[r2SCAN+rVV10] Ru(0001) surface with a monolayer of hydrogen adsorbed at fcc hollow sites, surface Ru atom (bonded to 3 H and 9 Ru, and to Si of the adsorbate; 0.2 Å above the adsorbate-free surface's top heavy atom) beside intact adsorbed SiF2, coverage 0.99 per nm² (remark: a bond of the surface opens): shortest bond length Ru-H = 1.67 Å, longest bond length Ru-H = 1.83 Å, shortest bond length Ru-Ru = 2.70 Å, longest bond length Ru-Ru = 2.80 Å, bond length Ru-Si (to the adsorbate) = 2.46 Å